Computed values

PBE+D3(BJ) gives VZrSSe3 (P3m1) a formation energy of -1.1 eV per atom. r²SCAN predicts that Sc6FeTe2 (P-62m, #189) has a formation energy of -0.6 eV per atom. MACE-MPA-0 (machine-learned potential) gives In2Ga2PAs3 (R3m, #160) a formation energy of -0.3 eV per atom. GGA-PBE gives MgRuSn4 (I4/mcm) a formation energy of -0.2 eV per atom. MACE-MPA-0 (machine-learned potential) gives Sc2TaNbO8 (C2, #5) a formation energy of -3.2 eV per atom. GGA-PBEsol gives Sc2InGaS6 (P-6m2, #187) a formation energy of -1.1 eV per atom. GGA-PBE gives GaTaC2 (P3m1, #156) a formation energy of 0.3 eV per atom. MACE-MPA-0 (machine-learned potential) gives cubic lanthanum scandium oxide a formation energy of -3.5 eV per atom. GGA-PBE predicts that TiHf2NbO8 (C2/m, #12) has a formation energy of -3.1 eV per atom. r²SCAN predicts that La2MnAlO6 (P4/mmm, #123) (remark: doubtful: it includes the strain energy of another functional's geometry) has a formation energy of -3.3 eV per atom. MACE-MPA-0 (machine-learned potential) gives Pb2GaSbO6 (P4/mmm, #123) a formation energy of -1.5 eV per atom. PBE+D3(BJ) predicts that Al4Te2SeS (P3m1, #156) has a formation energy of -0.5 eV per atom. PBE+U predicts that Rb3CrGe2O7 (P6_3/mmc, #194) has a formation energy of -2.1 eV per atom. PET-OMat-S (machine-learned potential) gives YAlN2 (P-3m1, #164) a formation energy of -1.3 eV per atom. GGA-PBEsol gives KLiNb2Se6 (R32, #155) a formation energy of -0.7 eV per atom. GGA-PBEsol gives HgRuAs2 (R3m, #160) a formation energy of 0.3 eV per atom. r²SCAN gives VTi3Si8 (Pmm2) (remark: doubtful: it includes the strain energy of another functional's geometry) a formation energy of -0.5 eV per atom. MACE-MPA-0+D3(BJ) (machine-learned potential) gives PbTiO2Te (P4/mmm) a formation energy of -1.3 eV per atom. GGA-PBE gives SnPbGe2 (R3m, #160) a formation energy of 0.1 eV per atom. PET-MAD-S 1.6 (machine-learned potential) predicts that SbBAs2 (P3m1) (remark: doubtful: it includes the strain energy of another functional's geometry) has a formation energy of 0.3 eV per atom. PBE+D3(BJ) predicts that In3Ga3AlAs7 (R3m) (remark: doubtful: it includes the strain energy of another functional's geometry) has a formation energy of -0.2 eV per atom. PET-OMAD-S (machine-learned potential) predicts that Al2Cd (I4/mmm, #139) has a formation energy of 0.1 eV per atom. GGA-PBE predicts that CoNiGeSi (Pmm2, #25) has a formation energy of -0.3 eV per atom. PET-MAD-S 1.6 (machine-learned potential) predicts that Bi3AlN4 (P-43m, #215) has a formation energy of 0.4 eV per atom. PBE+U gives double perovskite Ba2GdSbO6 a formation energy of -3.1 eV per atom. r²SCAN gives CoAl2 (P-3m1, #164) (remark: doubtful: it includes the strain energy of another functional's geometry) a formation energy of -0.2 eV per atom. GGA-PBEsol predicts that VReS2Se2 (P3m1, #156) (remark: doubtful: it includes the strain energy of another functional's geometry) has a formation energy of -0.6 eV per atom. r²SCAN predicts that CsLi2Cl3 (Cmcm, #63) has a formation energy of -2.1 eV per atom. PBE+U predicts that Gd3Pd2Si3 (Cmcm, #63) has a formation energy of -0.9 eV per atom. PET-OMat-S (machine-learned potential) gives In4SbAs2P (P-42m, #111) a formation energy of -0.2 eV per atom. GGA-PBE gives Sc3Y2N5 (R-3m, #166) (remark: doubtful: it includes the strain energy of another functional's geometry) a formation energy of -1.9 eV per atom. r2SCAN+rVV10 predicts that TaSnSe4 (P-3m1) has a formation energy of -0.6 eV per atom.